First-principles data

## CsMg4AsP2 (space group P4/mmm)
r2SCAN+rVV10 results
mean electron mass: 0.36 m_e

## K2Be(SeO4)2·2H2O (space group P2_1/c)
r2SCAN results
mean electron mass: 0.70 m_e

## Ag3TcCl7 (space group Cm)
r2SCAN+rVV10 results
mean electron mass: 6.50 m_e

## Ge2P2S6 (space group P2_1/c)
r2SCAN results
mean electron mass: 0.88 m_e

## Rb2LiBiCl6 (space group Fm-3m)
r2SCAN+rVV10 results
mean electron mass: 0.75 m_e

## SrHfSi2O7 (space group P2_1/c)
r2SCAN results
mean electron mass: 0.49 m_e

## TlScCr2O8 (space group P-3m1)
r2SCAN results
mean electron mass: 2.00 m_e

## BaPb2(BO3)2 (space group P-3)
r2SCAN+rVV10 results
mean electron mass: 1.10 m_e

## NaMnAsO4 (space group Pnma)
r2SCAN+U results
mean electron mass: 0.44 m_e

## plutonium tribromide (PuBr3) (space group C2/m)
r2SCAN+rVV10 results
mean electron mass: 10.00 m_e

## Sr2PdTiO6 (space group I4/m)
r2SCAN results
mean electron mass: 0.38 m_e

## BaCoBr4 (space group I41/amd)
r2SCAN+U+rVV10 results
mean electron mass: 15.00 m_e

## Rb2NaBi (space group P63/mmc)
r2SCAN+rVV10 results
mean electron mass: 0.11 m_e

## Ag3Cr(PO4)2 (space group C2/m)
r2SCAN+U results
mean electron mass: 0.63 m_e

## Ba2Sr2Sb3 (space group C2/m)
r2SCAN+rVV10 results
mean electron mass: 0.76 m_e

## PtSnO4 (space group I4_1md)
r2SCAN results
mean electron mass: 0.52 m_e

## CsRb2CdF5 (space group Immm)
r2SCAN results
mean electron mass: 0.51 m_e

## Ac2SnAt2 (space group R-3m)
r2SCAN+rVV10 results
mean electron mass: 0.42 m_e

## SrCaMgP2 (space group Cmc2_1)
r2SCAN+rVV10 results
mean electron mass: 0.38 m_e

## rubidium iodate (RbIO3) (space group R3m)
r2SCAN results
mean electron mass: 0.59 m_e

## C16H8I2N2O2 (space group P21/c)
r2SCAN+rVV10 results
mean electron mass: 9.30 m_e

## Cd2Os2O7 (space group Fd-3m)
r2SCAN results
mean electron mass: 0.80 m_e

## MnVO4 (space group Imma)
r2SCAN+U results
mean electron mass: 1.60 m_e

## SrCuCrS3 (space group Cmcm)
r2SCAN results
mean electron mass: 1.00 m_e

## C18H12F2O6 (space group P2_1/c)
r2SCAN+rVV10 results
mean electron mass: 3.90 m_e

## NaAg2AlF8 (space group C2/m)
r2SCAN results
mean electron mass: 16.00 m_e

## Cs2H2SiP4O14 (space group P-1)
r2SCAN results
mean electron mass: 0.52 m_e

## Rb4Ge3B6O17 (space group Cc)
r2SCAN results
mean electron mass: 0.59 m_e

## CsRb2IrH6 (space group Fm-3m)
r2SCAN results
mean electron mass: 0.86 m_e

## NaHf2(AsO4)3 (space group R-3c)
r2SCAN results
mean electron mass: 0.56 m_e

## cubic RbClO4 (space group F-43m)
r2SCAN results
mean electron mass: 0.60 m_e

## SnN2F2 (space group Cm)
r2SCAN+rVV10 results
mean electron mass: 1.40 m_e